La3ZnO6 (Cmc21, no. 36), neutral antisite zinc on the lanthanum sublattice (site 1 of 2), 40-atom cell, from the pure elements
functional: HSE06
remark: doubtful: it includes the strain energy of another functional's geometry
formation energy: 9.72 eV